First-principles data

crystal & symmetry & system & functional & result \\
\hline
Mn2Fe3Al4 & I4/mmm & double counting: fixed, bands: r2scan, kelvin: 600 & r²SCAN+DMFT at 600 K with a fixed double counting, paramagnetic, with an assumed rate for phonons & DMFT-calculated dc resistivity in the PM phase at 600 K 103 uOhm cm; DMFT thermopower in the paramagnetic state at 600 K 3 μV/K \\
GeIrS & P21/c & (102) surface & r2SCAN & surface energy per unit area 1.30 J/m^2 \\
La$_{2}$ZnTiO$_{6}$ & #14 & - & PBEsol & net magnetic moment μ 0.00 Bohr magnetons per atom \\
Cd$_{2}$ZnS$_{3}$ & #44 & - & HSE06 & lattice thermal conductivity κ$_{a}$ at room temperature (Boltzmann transport, HSE06 hybrid functional) 12.84 W/m-K; bb component of the lattice thermal conductivity tensor at room temperature (BTE with HSE06 force constants) 11.38 W/m-K; κ$_{L}$ along c at room temperature (HSE06, phonon BTE) 12.27 W/m-K; MFP below which phonons contribute 50% of κ$_{lat}$ at room temperature (HSE06, BTE) 191.7 nm; mean phonon thermal conductivity κ$_{ph}$ at room temperature for isotopically pure material (Boltzmann transport, HSE06) 12.74 W/m-K; 4-phonon scattering normalised by total scattering for heat-transporting modes at room temperature (phonon Boltzmann equation, HSE06 hybrid DFT) 21.8 % \\
LiGaSe$_{2}$ & #122 & element: Se & a learned potential, harmonic, on a structure that the potential relaxed and DFT didn't & frequency of the softest zone-centre optic mode with a machine-learning interatomic potential (negative when imaginary) 76 cm-1; maximum phonon frequency at Γ from a machine-learned interatomic potential (no NAC) 362 cm-1; lowest cell-doubling zone-boundary phonon frequency (MLIP, imaginary modes shown as negative) 44 cm-1; wavenumber of the largest imaginary mode from a machine-learned force field (written as negative, 0 if absent) 0 cm-1; highest phonon frequency from a machine-learned interatomic potential 397 cm-1; mean phonon frequency ⟨ω⟩ (MLIP) 206 cm-1 \\
CdGeO3 & C2/c & - & r2SCAN & compression modulus 108 GPa \\
Bi$_{3}$AsTe$_{6}$ & #160 & - & phonons at Γ and the response to a field (r²SCAN+rVV10) & effective POP energy 15 meV \\
Sc4Sb3Te & Cmmm & - & r²SCAN+rVV10, Reuss's bound at 300 K & bulk modulus (Reuss bound) at room temperature calculated with r²SCAN 68.7 GPa \\
Zr$_{2}$N & #136 & - & phonons alone in r²SCAN, at 300 K & r2SCAN electron mean free path at room temperature, including any spin-orbit correction 5.8 nm; phonon-limited electrical resistivity at room temperature 27.26 uOhm cm \\
(101)-oriented orthorhombic BiMnO$_{3}$ surface & - & - & r2SCAN & workfunction 3.68 eV \\
ZrAs & #225 & - & isotropic Eliashberg theory in r²SCAN & isotropic Eliashberg T$_{c}$ 7.1 K \\
NbTeSe & #160 & - & r²SCAN, for the best-conducting or the mean polarisation & interband onset energy (interband ε₂ = 1, best-conducting or average polarisation) 0.62 eV \\